Simulation summary

crystal & symmetry & functional & theoretical excess of the least direct gap over the band gap by DD-RSH-CAM [eV] \\
\hline
CaCd(CO$_3$)$_2$ & R32 & DD-RSH-CAM with spin-orbit coupling & 0.84 \\